1. HfTaGe2 (space group P4/mmm): LDA (remark: without LO-TO splitting) maximum zone-center phonon frequency (no LO-TO splitting) 264 cm^-1
2. Ti3Al5 (space group Pmmm), -2% uniaxial strain along [100]: PBEsol near-Fermi-level density of states (DOS, window half-width ≈ 0.2 eV) 0.569 states/eV per atom, energy difference ΔE with respect to the unstrained lattice 3.209 meV/atom, uniaxial stress (tension positive) -2.927 GPa
3. Ni3Bi4O6F6 (space group I-43m): r²SCAN maximum atom-resolved spin moment 1.730 μB
4. Sn2GeSi (space group Pmm2), ε_biax = +1.5% in the (001) plane: LDA cell volume per atom 26.9 Å3/atom